Relaxed structures from a DFT study of a neutral In atom on Si's site in clean Si(001)-2×1, strained by +3.0% in its plane

They can include metastable forms and reference structures, such as a clean host or a free molecule. Learned potentials proposed many of the starting structures, and made any amorphous part.

A slab (H32InSi223, net moment 3 μB), relaxed in r2SCAN+rVV10 with the first 64 atoms held:
256
Lattice="15.836 0 0 0 15.836 0 0 0 30" pbc="T T F"
H 1.154 1.98 6
H 2.805 1.98 6
H 5.113 1.98 6
H 6.764 1.98 6
H 9.072 1.98 6
H 10.723 1.98 6
H 13.031 1.98 6
H 14.682 1.98 6
H 1.154 5.939 6
H 2.805 5.939 6
H 5.113 5.939 6
H 6.764 5.939 6
H 9.072 5.939 6
H 10.723 5.939 6
H 13.031 5.939 6
H 14.682 5.939 6
H 1.154 9.898 6
H 2.805 9.898 6
H 5.113 9.898 6
H 6.764 9.898 6
H 9.072 9.898 6
H 10.723 9.898 6
H 13.031 9.898 6
H 14.682 9.898 6
H 1.154 13.857 6
H 2.805 13.857 6
H 5.113 13.857 6
H 6.764 13.857 6
H 9.072 13.857 6
H 10.723 13.857 6
H 13.031 13.857 6
H 14.682 13.857 6
Si 0 1.98 6.942
Si 3.959 1.98 6.942
Si 7.918 1.98 6.942
Si 11.877 1.98 6.942
Si 0 5.939 6.942
Si 3.959 5.939 6.942
Si 7.918 5.939 6.942
Si 11.877 5.939 6.942
Si 0 9.898 6.942
Si 3.959 9.898 6.942
Si 7.918 9.898 6.942
Si 11.877 9.898 6.942
Si 0 13.857 6.942
Si 3.959 13.857 6.942
Si 7.918 13.857 6.942
Si 11.877 13.857 6.942
Si 0 0 8.273
Si 3.959 0 8.273
Si 7.918 0 8.273
Si 11.877 0 8.273
Si 0 3.959 8.273
Si 3.959 3.959 8.273
Si 7.918 3.959 8.273
Si 11.877 3.959 8.273
Si 0 7.918 8.273
Si 3.959 7.918 8.273
Si 7.918 7.918 8.273
Si 11.877 7.918 8.273
Si 0 11.877 8.273
Si 3.959 11.877 8.273
Si 7.918 11.877 8.273
Si 11.877 11.877 8.273
Si 1.98 0 9.598
Si 5.939 0 9.604
Si 9.897 0 9.597
Si 13.857 0 9.597
Si 1.979 3.959 9.598
Si 5.938 3.959 9.605
Si 9.897 3.958 9.598
Si 13.856 3.959 9.604
Si 1.98 7.918 9.599
Si 5.939 7.918 9.605
Si 9.898 7.918 9.598
Si 13.857 7.918 9.603
Si 1.98 11.877 9.598
Si 5.938 11.877 9.605
Si 9.897 11.877 9.598
Si 13.856 11.878 9.604
Si 1.98 1.979 10.924
Si 5.938 1.978 10.935
Si 9.897 1.978 10.924
Si 13.857 1.974 10.928
Si 1.98 5.938 10.925
Si 5.939 5.939 10.937
Si 9.897 5.938 10.924
Si 13.856 5.939 10.934
Si 1.98 9.898 10.925
Si 5.939 9.897 10.936
Si 9.897 9.898 10.924
Si 13.856 9.898 10.934
Si 1.98 13.857 10.924
Si 5.938 13.857 10.935
Si 9.897 13.858 10.924
Si 13.857 13.862 10.928
Si 0.003 1.974 12.252
Si 3.953 1.979 12.259
Si 7.924 1.978 12.259
Si 11.874 1.974 12.251
Si 0.006 5.938 12.257
Si 3.952 5.939 12.26
Si 7.925 5.939 12.259
Si 11.87 5.938 12.256
Si 0.006 9.898 12.257
Si 3.952 9.897 12.26
Si 7.925 9.897 12.259
Si 11.87 9.899 12.256
Si 0.004 13.861 12.252
Si 3.953 13.857 12.259
Si 7.924 13.857 12.259
Si 11.874 13.862 12.251
Si 0.009 0 13.588
Si 3.948 0 13.59
Si 7.923 0 13.59
Si 11.866 0 13.588
Si 0.005 3.951 13.577
Si 3.953 3.958 13.587
Si 7.93 3.958 13.586
Si 11.875 3.951 13.575
Si 0.007 7.918 13.586
Si 3.947 7.918 13.59
Si 7.925 7.918 13.59
Si 11.864 7.918 13.585
Si 0.005 11.884 13.577
Si 3.952 11.878 13.587
Si 7.93 11.877 13.586
Si 11.875 11.886 13.575
Si 1.978 0 14.943
Si 5.934 0 14.901
Si 9.894 0 14.94
Si 13.855 0 14.895
Si 1.972 3.95 14.922
Si 9.912 3.948 14.922
Si 5.943 3.964 14.897
Si 13.858 3.958 14.89
Si 1.975 7.918 14.94
Si 5.935 7.918 14.897
Si 9.896 7.918 14.939
Si 13.851 7.918 14.891
Si 1.972 11.886 14.922
Si 5.943 11.872 14.897
Si 9.912 11.888 14.922
Si 13.858 11.878 14.89
Si 5.938 1.984 16.217
Si 13.858 1.981 16.213
Si 5.938 5.942 16.22
Si 13.854 5.939 16.211
Si 5.938 9.894 16.22
Si 13.855 9.898 16.211
Si 5.938 13.851 16.217
Si 13.858 13.855 16.213
Si 1.983 1.983 16.277
Si 9.895 1.979 16.277
Si 1.968 5.92 16.258
Si 9.908 5.918 16.257
Si 1.968 9.916 16.259
Si 9.908 9.918 16.257
Si 1.983 13.853 16.277
Si 9.895 13.857 16.277
Si 7.91 5.933 17.55
Si 7.91 9.903 17.55
Si 3.996 1.988 17.583
Si 7.881 1.983 17.582
Si 11.91 1.98 17.571
Si 15.805 1.985 17.572
Si 3.968 5.934 17.554
Si 11.912 5.941 17.573
Si 15.798 5.941 17.57
Si 3.968 9.901 17.554
Si 11.912 9.896 17.573
Si 15.798 9.896 17.57
Si 3.996 13.847 17.582
Si 7.881 13.853 17.581
Si 11.91 13.856 17.571
Si 15.805 13.851 17.572
Si 3.912 7.917 18.833
Si 8 7.917 18.827
Si 4.024 0 18.898
Si 7.877 0 18.913
Si 11.939 0 18.9
Si 15.814 0 18.887
Si 3.991 3.971 18.916
Si 7.849 3.965 18.908
Si 11.908 3.96 18.9
Si 15.777 3.968 18.903
Si 11.958 7.919 18.916
Si 15.789 7.918 18.907
Si 3.991 11.864 18.916
Si 7.849 11.871 18.907
Si 11.908 11.877 18.901
Si 15.777 11.869 18.904
Si 2.004 0 20.114
Si 9.915 0 20.13
Si 1.957 3.964 20.14
Si 9.875 3.962 20.122
Si 1.97 7.917 20.119
Si 9.944 7.917 20.124
Si 1.958 11.872 20.141
Si 9.875 11.874 20.122
Si 13.888 0 20.315
Si 13.836 3.953 20.331
Si 13.882 7.919 20.332
Si 13.836 11.883 20.333
Si 5.948 0.001 20.356
Si 5.919 3.918 20.366
In 5.967 7.917 20.388
Si 5.919 11.918 20.365
Si 1.974 1.974 21.408
Si 9.906 1.99 21.417
Si 9.882 5.933 21.432
Si 1.975 5.955 21.436
Si 1.975 9.88 21.436
Si 9.881 9.903 21.431
Si 9.905 13.846 21.418
Si 1.975 13.862 21.409
Si 5.899 1.957 21.728
Si 13.888 1.965 21.693
Si 13.874 5.936 21.699
Si 13.874 9.901 21.701
Si 5.899 13.88 21.726
Si 13.888 13.871 21.695
Si 5.932 5.783 21.832
Si 5.932 10.051 21.829
Si 3.801 1.874 22.948
Si 11.805 1.884 22.891
Si 8.014 2.025 22.913
Si 0.121 2.057 22.917
Si 0.106 5.829 22.927
Si 11.788 5.993 22.9
Si 11.786 9.843 22.898
Si 0.107 10.007 22.928
Si 0.122 13.778 22.919
Si 8.012 13.813 22.913
Si 3.803 13.964 22.947
Si 11.804 13.952 22.892
Si 8.016 5.835 22.973
Si 3.847 5.888 22.971
Si 3.848 9.945 22.969
Si 8.015 9.999 22.972
Si 1.002 0 23.625
Si 8.949 0.001 23.605
Si 8.86 7.917 23.648
Si 2.869 3.899 23.695
Si 11.024 3.928 23.674
Si 0.797 7.918 23.709
Si 2.875 11.937 23.691
Si 11.023 11.908 23.676
Si 3.128 7.918 23.966
Si 8.769 3.92 24.106
Si 11.11 7.919 24.098
Si 8.767 11.916 24.101
Si 11.179 0 24.192
Si 3.221 0 24.319
Si 0.634 3.932 24.309
Si 0.644 11.903 24.309

A slab (H32InSi223, net moment 3 μB), relaxed in r2SCAN+rVV10 with the first 64 atoms held:
256
Lattice="15.836 0 0 0 15.836 0 0 0 30" pbc="T T F"
H 1.154 1.98 6
H 2.805 1.98 6
H 5.113 1.98 6
H 6.764 1.98 6
H 9.072 1.98 6
H 10.723 1.98 6
H 13.031 1.98 6
H 14.682 1.98 6
H 1.154 5.939 6
H 2.805 5.939 6
H 5.113 5.939 6
H 6.764 5.939 6
H 9.072 5.939 6
H 10.723 5.939 6
H 13.031 5.939 6
H 14.682 5.939 6
H 1.154 9.898 6
H 2.805 9.898 6
H 5.113 9.898 6
H 6.764 9.898 6
H 9.072 9.898 6
H 10.723 9.898 6
H 13.031 9.898 6
H 14.682 9.898 6
H 1.154 13.857 6
H 2.805 13.857 6
H 5.113 13.857 6
H 6.764 13.857 6
H 9.072 13.857 6
H 10.723 13.857 6
H 13.031 13.857 6
H 14.682 13.857 6
Si 0 1.98 6.942
Si 3.959 1.98 6.942
Si 7.918 1.98 6.942
Si 11.877 1.98 6.942
Si 0 5.939 6.942
Si 3.959 5.939 6.942
Si 7.918 5.939 6.942
Si 11.877 5.939 6.942
Si 0 9.898 6.942
Si 3.959 9.898 6.942
Si 7.918 9.898 6.942
Si 11.877 9.898 6.942
Si 0 13.857 6.942
Si 3.959 13.857 6.942
Si 7.918 13.857 6.942
Si 11.877 13.857 6.942
Si 0 0 8.273
Si 3.959 0 8.273
Si 7.918 0 8.273
Si 11.877 0 8.273
Si 0 3.959 8.273
Si 3.959 3.959 8.273
Si 7.918 3.959 8.273
Si 11.877 3.959 8.273
Si 0 7.918 8.273
Si 3.959 7.918 8.273
Si 7.918 7.918 8.273
Si 11.877 7.918 8.273
Si 0 11.877 8.273
Si 3.959 11.877 8.273
Si 7.918 11.877 8.273
Si 11.877 11.877 8.273
Si 1.98 0 9.597
Si 5.938 0 9.604
Si 9.897 0 9.598
Si 13.856 0 9.597
Si 1.98 3.959 9.598
Si 5.939 3.959 9.605
Si 9.897 3.959 9.598
Si 13.857 3.958 9.604
Si 1.979 7.918 9.598
Si 5.938 7.918 9.605
Si 9.897 7.918 9.599
Si 13.856 7.918 9.603
Si 1.98 11.878 9.598
Si 5.939 11.877 9.605
Si 9.898 11.877 9.598
Si 13.857 11.877 9.604
Si 1.98 1.978 10.924
Si 5.939 1.979 10.935
Si 9.897 1.979 10.924
Si 13.856 1.974 10.928
Si 1.98 5.938 10.924
Si 5.938 5.939 10.936
Si 9.897 5.938 10.924
Si 13.857 5.938 10.934
Si 1.98 9.898 10.923
Si 5.938 9.897 10.936
Si 9.897 9.898 10.925
Si 13.857 9.897 10.934
Si 1.98 13.858 10.924
Si 5.939 13.858 10.935
Si 9.897 13.857 10.924
Si 13.856 13.861 10.928
Si 0.003 1.973 12.251
Si 3.953 1.979 12.259
Si 7.924 1.979 12.259
Si 11.873 1.975 12.252
Si 0.007 5.937 12.256
Si 3.952 5.939 12.259
Si 7.925 5.939 12.259
Si 11.871 5.938 12.257
Si 0.007 9.898 12.256
Si 3.952 9.897 12.259
Si 7.925 9.897 12.26
Si 11.871 9.898 12.257
Si 0.003 13.862 12.251
Si 3.953 13.858 12.259
Si 7.924 13.857 12.259
Si 11.873 13.862 12.252
Si 0.011 0 13.588
Si 3.954 0 13.59
Si 7.929 0 13.59
Si 11.868 0 13.588
Si 0.002 3.95 13.575
Si 3.947 3.959 13.586
Si 7.925 3.958 13.587
Si 11.871 3.952 13.577
Si 0.013 7.918 13.584
Si 3.952 7.918 13.59
Si 7.93 7.918 13.59
Si 11.87 7.918 13.586
Si 0.002 11.885 13.575
Si 3.947 11.878 13.586
Si 7.925 11.878 13.587
Si 11.871 11.885 13.577
Si 1.983 0 14.94
Si 5.943 0 14.902
Si 9.898 0 14.943
Si 13.858 0 14.895
Si 1.966 3.948 14.922
Si 5.934 3.964 14.897
Si 9.905 3.95 14.923
Si 13.855 3.958 14.89
Si 1.981 7.918 14.939
Si 5.942 7.918 14.897
Si 9.902 7.918 14.939
Si 13.862 7.918 14.891
Si 1.966 11.888 14.922
Si 5.934 11.872 14.897
Si 9.905 11.886 14.922
Si 13.855 11.878 14.89
Si 5.939 1.985 16.217
Si 13.855 1.981 16.212
Si 5.939 5.942 16.22
Si 13.858 5.938 16.21
Si 5.939 9.895 16.22
Si 13.859 9.897 16.21
Si 5.939 13.851 16.218
Si 13.855 13.855 16.212
Si 1.982 1.979 16.278
Si 9.894 1.982 16.277
Si 1.969 5.918 16.256
Si 9.908 5.92 16.258
Si 1.969 9.918 16.256
Si 9.908 9.916 16.258
Si 1.983 13.857 16.277
Si 9.894 13.854 16.277
Si 3.967 5.932 17.55
Si 3.968 9.903 17.55
Si 3.996 1.983 17.582
Si 7.881 1.989 17.583
Si 11.908 1.984 17.571
Si 15.803 1.98 17.571
Si 7.908 5.935 17.554
Si 11.915 5.941 17.569
Si 15.801 5.94 17.572
Si 7.909 9.902 17.554
Si 11.915 9.894 17.569
Si 15.802 9.895 17.572
Si 7.881 13.848 17.584
Si 3.996 13.852 17.582
Si 11.908 13.851 17.571
Si 15.803 13.856 17.571
Si 3.878 7.918 18.827
Si 7.964 7.919 18.834
Si 4 0 18.913
Si 7.852 0 18.9
Si 11.899 0 18.888
Si 15.775 0 18.898
Si 4.027 3.965 18.909
Si 7.885 3.972 18.916
Si 11.936 3.967 18.902
Si 15.806 3.96 18.9
Si 11.924 7.918 18.907
Si 15.755 7.917 18.914
Si 4.028 11.871 18.909
Si 7.886 11.865 18.917
Si 11.935 11.868 18.902
Si 15.806 11.876 18.9
Si 1.962 0.001 20.128
Si 9.873 0 20.116
Si 2.001 3.962 20.124
Si 9.919 3.964 20.139
Si 1.933 7.918 20.121
Si 9.907 7.919 20.118
Si 2.001 11.873 20.124
Si 9.92 11.872 20.139
Si 13.827 0 20.314
Si 13.877 3.954 20.33
Si 13.832 7.918 20.331
Si 13.877 11.882 20.329
Si 5.928 -0.001 20.358
Si 5.958 3.919 20.366
In 5.909 7.919 20.39
Si 5.958 11.917 20.367
Si 1.973 1.987 21.419
Si 9.902 1.975 21.409
Si 1.995 5.936 21.431
Si 9.901 5.956 21.435
Si 1.995 9.9 21.431
Si 9.901 9.881 21.436
Si 1.973 13.849 21.417
Si 9.902 13.861 21.409
Si 5.976 1.958 21.728
Si 13.825 1.966 21.692
Si 13.838 5.936 21.699
Si 13.839 9.9 21.699
Si 5.976 13.877 21.73
Si 13.825 13.869 21.691
Si 5.945 5.784 21.833
Si 5.944 10.053 21.835
Si 0.07 1.894 22.89
Si 8.074 1.876 22.948
Si 3.864 2.027 22.916
Si 11.757 2.06 22.917
Si 11.77 5.832 22.926
Si 0.089 5.99 22.898
Si 0.089 9.846 22.899
Si 11.771 10.004 22.926
Si 3.862 13.805 22.916
Si 11.757 13.777 22.917
Si 0.071 13.942 22.889
Si 8.074 13.959 22.948
Si 3.86 5.835 22.973
Si 8.03 5.892 22.971
Si 8.03 9.945 22.972
Si 3.859 10.004 22.974
Si 2.947 -0.001 23.616
Si 10.88 0 23.622
Si 0.859 3.931 23.686
Si 9.006 3.902 23.694
Si 3.026 7.919 23.653
Si 11.081 7.918 23.718
Si 0.868 11.905 23.677
Si 9.007 11.934 23.695
Si 8.748 7.918 23.975
Si 3.113 3.922 24.115
Si 0.771 7.918 24.084
Si 3.118 11.914 24.127
Si 0.709 0 24.16
Si 8.662 0 24.307
Si 11.24 3.935 24.306
Si 11.243 11.902 24.306

A slab (H32InSi223, net moment 1 μB), relaxed in r2SCAN+rVV10 with the first 64 atoms held:
256
Lattice="15.836 0 0 0 15.836 0 0 0 30" pbc="T T F"
H 1.154 1.98 6
H 2.805 1.98 6
H 5.113 1.98 6
H 6.764 1.98 6
H 9.072 1.98 6
H 10.723 1.98 6
H 13.031 1.98 6
H 14.682 1.98 6
H 1.154 5.939 6
H 2.805 5.939 6
H 5.113 5.939 6
H 6.764 5.939 6
H 9.072 5.939 6
H 10.723 5.939 6
H 13.031 5.939 6
H 14.682 5.939 6
H 1.154 9.898 6
H 2.805 9.898 6
H 5.113 9.898 6
H 6.764 9.898 6
H 9.072 9.898 6
H 10.723 9.898 6
H 13.031 9.898 6
H 14.682 9.898 6
H 1.154 13.857 6
H 2.805 13.857 6
H 5.113 13.857 6
H 6.764 13.857 6
H 9.072 13.857 6
H 10.723 13.857 6
H 13.031 13.857 6
H 14.682 13.857 6
Si 0 1.98 6.942
Si 3.959 1.98 6.942
Si 7.918 1.98 6.942
Si 11.877 1.98 6.942
Si 0 5.939 6.942
Si 3.959 5.939 6.942
Si 7.918 5.939 6.942
Si 11.877 5.939 6.942
Si 0 9.898 6.942
Si 3.959 9.898 6.942
Si 7.918 9.898 6.942
Si 11.877 9.898 6.942
Si 0 13.857 6.942
Si 3.959 13.857 6.942
Si 7.918 13.857 6.942
Si 11.877 13.857 6.942
Si 0 0 8.273
Si 3.959 0 8.273
Si 7.918 0 8.273
Si 11.877 0 8.273
Si 0 3.959 8.273
Si 3.959 3.959 8.273
Si 7.918 3.959 8.273
Si 11.877 3.959 8.273
Si 0 7.918 8.273
Si 3.959 7.918 8.273
Si 7.918 7.918 8.273
Si 11.877 7.918 8.273
Si 0 11.877 8.273
Si 3.959 11.877 8.273
Si 7.918 11.877 8.273
Si 11.877 11.877 8.273
Si 1.978 0 9.598
Si 5.94 0 9.606
Si 9.898 0 9.598
Si 13.856 0 9.606
Si 1.979 3.961 9.597
Si 5.939 3.96 9.604
Si 9.898 3.96 9.597
Si 13.856 3.96 9.604
Si 1.979 7.918 9.595
Si 5.939 7.918 9.603
Si 9.898 7.918 9.596
Si 13.856 7.918 9.603
Si 1.979 11.875 9.597
Si 5.939 11.876 9.604
Si 9.898 11.876 9.597
Si 13.856 11.876 9.604
Si 1.977 1.983 10.921
Si 5.942 1.982 10.936
Si 9.899 1.982 10.922
Si 13.855 1.982 10.936
Si 1.978 5.941 10.921
Si 5.94 5.94 10.935
Si 9.898 5.94 10.922
Si 13.855 5.94 10.935
Si 1.978 9.895 10.921
Si 5.94 9.896 10.935
Si 9.898 9.896 10.922
Si 13.855 9.896 10.935
Si 1.977 13.853 10.921
Si 5.942 13.854 10.936
Si 9.899 13.854 10.922
Si 13.854 13.854 10.936
Si 0.004 1.986 12.257
Si 3.951 1.982 12.251
Si 7.93 1.984 12.259
Si 11.868 1.985 12.26
Si 0.006 5.943 12.256
Si 3.951 5.942 12.252
Si 7.928 5.942 12.258
Si 11.868 5.942 12.258
Si 0.006 9.892 12.256
Si 3.951 9.894 12.252
Si 7.928 9.894 12.258
Si 11.869 9.894 12.259
Si 0.004 13.85 12.257
Si 3.951 13.855 12.251
Si 7.93 13.852 12.259
Si 11.868 13.852 12.26
Si 0.013 -0.001 13.574
Si 3.947 0.001 13.575
Si 7.931 0 13.581
Si 11.867 0 13.58
Si 0.007 3.969 13.587
Si 3.947 3.962 13.575
Si 7.936 3.966 13.589
Si 11.867 3.967 13.591
Si 0.005 7.918 13.591
Si 3.947 7.918 13.585
Si 7.929 7.918 13.592
Si 11.863 7.918 13.592
Si 0.006 11.866 13.587
Si 3.947 11.874 13.575
Si 7.936 11.869 13.589
Si 11.867 11.87 13.591
Si 1.98 0 14.928
Si 5.937 0 14.877
Si 9.9 0 14.935
Si 13.861 0 14.874
Si 1.981 3.962 14.93
Si 5.938 3.965 14.876
Si 13.854 3.977 14.9
Si 1.977 7.918 14.937
Si 5.936 7.918 14.892
Si 13.849 7.918 14.901
Si 1.981 11.874 14.93
Si 5.938 11.871 14.876
Si 13.854 11.859 14.9
Si 9.903 3.976 14.952
Si 9.897 7.918 14.951
Si 9.903 11.86 14.952
Si 5.932 1.986 16.184
Si 13.876 1.981 16.186
Si 5.934 5.935 16.205
Si 13.842 5.955 16.239
Si 5.934 9.901 16.205
Si 13.841 9.881 16.239
Si 5.932 13.85 16.184
Si 13.876 13.855 16.186
Si 1.983 1.981 16.263
Si 9.906 1.985 16.27
Si 1.977 5.936 16.272
Si 9.899 5.955 16.311
Si 1.976 9.9 16.272
Si 9.899 9.881 16.311
Si 1.983 13.855 16.262
Si 9.906 13.851 16.27
Si 7.874 1.99 17.541
Si 11.94 1.983 17.542
Si 7.874 13.847 17.541
Si 11.94 13.852 17.541
Si 3.998 1.982 17.553
Si 15.809 1.981 17.559
Si 3.992 5.936 17.565
Si 15.802 5.941 17.575
Si 7.866 5.959 17.581
Si 11.903 5.978 17.636
Si 3.992 9.899 17.565
Si 7.866 9.878 17.581
Si 11.903 9.857 17.637
Si 15.802 9.895 17.575
Si 3.998 13.853 17.553
Si 15.809 13.857 17.559
Si 7.856 0 18.846
Si 4.013 0 18.87
Si 11.986 0 18.854
Si 15.823 0 18.881
Si 3.985 3.955 18.888
Si 7.834 3.965 18.883
Si 11.959 3.953 18.888
Si 15.789 3.956 18.891
Si 3.975 7.918 18.886
Si 7.772 7.918 18.925
Si 15.834 7.918 18.902
Si 3.985 11.881 18.888
Si 7.834 11.872 18.883
Si 11.959 11.883 18.888
Si 15.789 11.881 18.891
Si 11.992 7.918 19.063
Si 9.92 0 19.984
Si 9.896 3.798 20.018
Si 9.896 12.039 20.018
Si 2.01 0 20.111
Si 1.965 3.954 20.123
Si 1.997 7.918 20.127
Si 1.965 11.882 20.123
Si 5.947 0 20.297
Si 13.906 0 20.318
Si 5.91 3.945 20.327
Si 13.871 3.948 20.344
Si 5.875 7.918 20.317
Si 5.91 11.89 20.327
Si 13.871 11.889 20.344
Si 13.966 7.918 20.373
In 9.801 7.917 20.536
Si 9.945 1.873 21.305
Si 9.945 13.964 21.305
Si 1.992 1.973 21.4
Si 1.995 5.936 21.402
Si 1.995 9.9 21.403
Si 1.992 13.863 21.4
Si 5.902 1.962 21.685
Si 13.903 1.964 21.704
Si 5.879 5.928 21.682
Si 13.948 5.924 21.723
Si 5.879 9.908 21.682
Si 13.948 9.912 21.722
Si 5.901 13.874 21.685
Si 13.903 13.872 21.704
Si 9.983 5.165 21.867
Si 9.983 10.671 21.866
Si 11.765 1.86 22.825
Si 8.051 1.961 22.79
Si 8.05 13.874 22.79
Si 11.765 13.978 22.826
Si 3.829 1.874 22.925
Si 0.154 2.061 22.925
Si 0.182 5.835 22.945
Si 7.944 5.945 22.947
Si 3.822 6.027 22.933
Si 3.822 9.81 22.933
Si 7.944 9.891 22.946
Si 0.182 10.001 22.945
Si 0.154 13.773 22.925
Si 3.829 13.962 22.925
Si 11.91 6.075 23.006
Si 11.91 9.761 23.005
Si 9.179 7.918 23.129
Si 1.028 -0.001 23.609
Si 9.062 0 23.567
Si 2.972 3.947 23.602
Si 1.035 7.918 23.612
Si 2.971 11.89 23.603
Si 11.156 3.973 23.719
Si 11.156 11.864 23.718
Si 8.83 3.975 23.779
Si 8.831 11.861 23.778
Si 3.257 0 24.312
Si 11.264 0.001 24.284
Si 0.751 3.941 24.299
Si 3.263 7.918 24.304
Si 11.207 7.918 24.349
Si 0.75 11.895 24.301
